{"formula": "LiCuIn2F8", "sg": "C2/m, #12", "xc": "PBE", "remark": "doubtful: it includes the strain energy of another functional's geometry", "mixing energy relative to CuInF4 and LiInF4 in the C2/m structure [meV atom⁻¹]": 10.83}